Simulation summary

LuPo in Fm-3m by TM -> density of states N(E) averaged over approximately E_F ± 0.2 eV 0.649 states/eV per atom, mean magnitude of the group velocity on the Fermi surface 7.122 10⁵ m/s
Al in Pm-3n by rVV10 (remark: doubtful) -> density of states N(E) averaged over approximately E_F ± 0.2 eV 0.367 states/eV per atom
InCuCo4 in F-43m by PBEsol+SOC -> density of states N(E) averaged over approximately E_F ± 0.2 eV 1.339 states/eV per atom, highest spin moment of any atom 1.544 Bohr magnetons, magnitude of the largest atomic orbital magnetic moment 0.085 Bohr magnetons
PrNiSi in P4/nmm by HSE -> density of states N(E) averaged over approximately E_F ± 0.2 eV 0.585 states/eV per atom, spin polarization near E_F 22.29 %, highest spin moment of any atom 2.045 Bohr magnetons
SnMoSe4 in C2/m by rev-vdW-DF2 -> density of states N(E) averaged over approximately E_F ± 0.2 eV 0.648 states/eV per atom
AlB2N2Sb in P3m1, at the lattice parameters of AlB2N2As by GGA-PBEsol -> density of states N(E) averaged over approximately E_F ± 0.2 eV 0.172 states/eV per atom
GaNiZr4N2 in P-6m2 by SOGGA -> density of states N(E) averaged over approximately E_F ± 0.2 eV 0.671 states/eV per atom
Pt4Ca5 in C2/m by LDA (remark: doubtful: the k-mesh, or the interpolation on it, may be too coarse) -> density of states N(E) averaged over approximately E_F ± 0.2 eV 0.275 states/eV per atom
Fe2CoNi5 in Pmmm, +2.4% uniaxial strain along [001], other dimensions held by GGA-PBEsol -> density of states N(E) averaged over approximately E_F ± 0.2 eV 0.692 states/eV per atom, spin polarization near E_F -55.60 %, highest spin moment of any atom 2.794 Bohr magnetons, E_strained − E_unstrained 5.330 meV per atom, axial stress under uniaxial loading (tensile positive) 6.822 GPa
VMn2Ge in P4/mmm, -1.2% biaxial strain in the (100) plane by LDA+SOC -> density of states N(E) averaged over approximately E_F ± 0.2 eV 0.893 states/eV per atom, highest spin moment of any atom 0.507 Bohr magnetons, magnitude of the largest atomic orbital magnetic moment 0.009 Bohr magnetons
Ru5Si3 in Cmmm, at the lattice parameters of Co5Si3 by GGA-PBEsol -> density of states N(E) averaged over approximately E_F ± 0.2 eV 0.927 states/eV per atom
TaCu4Al3 in P4/mmm by r²SCAN (remark: doubtful) -> density of states N(E) averaged over approximately E_F ± 0.2 eV 0.225 states/eV per atom
In2Au2Sr in P4/nmm by WC -> density of states N(E) averaged over approximately E_F ± 0.2 eV 0.467 states/eV per atom
Mo2TaTe6 in C2/m by rev-vdW-DF2 -> density of states N(E) averaged over approximately E_F ± 0.2 eV 0.315 states/eV per atom
SnZr4C2Se in P-6m2, -2.25% biaxial strain parallel to (0001) by r²SCAN -> density of states N(E) averaged over approximately E_F ± 0.2 eV 0.319 states/eV per atom, E_strained − E_unstrained 15.21 meV per atom, direction-averaged in-plane stress σ_ip (positive for tension) -6.394 GPa
Ru3NiGa2 in P-3m1 by BEEF-vdW -> density of states N(E) averaged over approximately E_F ± 0.2 eV 1.003 states/eV per atom